DFT results

According to a collision-limit estimate on ωB97M(2)//PBE0-D3(BJ) with Lindemann falloff, the gas-phase reaction HCHO → HCO + H (remark: not checked against measurements) has a log10 of an upper bound on the rate constant in s⁻¹ (300 °C, in 100 Pa of N2) of -22.2. According to DFT (r2SCAN), Mn substituting for Al at an IDB*-type inversion domain boundary on (10-10) in Al1 N1 (No. 186) (in the q = -1 charge state) has a magnetic moment of Mn (on the site nearest the fault plane) of 4.26 μB and a magnetic moment of Mn (far from the fault) of 4.26 μB. At the DD-PBE0 level, nitrogen incorporated in place of oxygen in an amorphous oxide of In, Ga and Zn in the atomic ratio 4:1:1 (n-type limit (EF at the CBM), ½N2 and ½O2 reservoirs, O site with pre-defect bonds to In of 2.05, 2.18, 2.26 and 2.46 Å) (remark: a learned potential made the glass; not checked against measurements, and a related check on crystals missed; a single hole may be bound too weakly; one site in one model) shows a formation energy (charge 0) of 4.66 eV. At the harmonic transition-state theory on rev-vdW-DF2 level, the surface reaction NH2* + O* ⟶ NH* + OH* on the Ru(10-11) slab (remark: this method missed its lab check on barriers; the barrier may be too low, as DFT didn't follow the whole path) shows a log10 of the forward rate constant in s⁻¹ (200 °C, per site at unit coverages) of 4.2, a log10 of the forward rate constant in s⁻¹ (300 °C, per site at unit coverages) of 5.7, a log10 of the forward rate constant in s⁻¹ (400 °C, per site at unit coverages) of 6.8 and a log10 of the backward rate constant in s⁻¹ (300 °C, per site at unit coverages) of 4.7. According to DFT (r2SCAN), wurtzite AlN with B on 12.5% of the cation sites (stress-free, one quasi-random Al42B6N48 cell, single domain) (remark: the same calculation in r2SCAN+rVV10 missed its lab check) has a piezoelectric constant d33 of 3.9 pm/V, a piezoelectric constant d31 of -1.6 pm/V, a piezoelectric constant d15 of -1.2 pm/V and a piezoelectric constant d33,f of a clamped film (along c) of 3.04 pm/V. At the DFT (r2SCAN) level, Al on Ta's site in Ta2N (P-31m) (rich limits set by the pure elements or spontaneous vacancies, ignoring other compounds) (remark: not checked against measurements) shows a solution energy (Ta-rich, Al from bulk Al) of 1.38 eV and a solution energy (N-rich, Al from bulk Al) of -0.17 eV. According to ωB97X-D3(BJ), the gas-phase ligand exchange CoCp2 + AlH3 → CoHCp + AlH2Cp has a Co-C distance (reacting bond in the first reactant) of 2.08 Å, a Co-C Mayer bond order (reacting bond in the first reactant) of 2.18, a Hirshfeld charge on the Co in the first reactant of 0.12 e, a Al-H distance (reacting bond in the second reactant) of 1.59 Å, a Al-H Mayer bond order (reacting bond in the second reactant) of 0.95 and a Hirshfeld charge on the Al in the second reactant of 0.49 e. According to rev-vdW-DF2, scission of SiF3I* into SiF3* and I* on the (011) face of IrSi terminated by Si (axes b < a < c) (remark: this method missed its lab check) has an activation barrier from the adsorbed reactant of 0.41 eV and an energy of the transition state relative to the gas-phase reactant of -0.01 eV.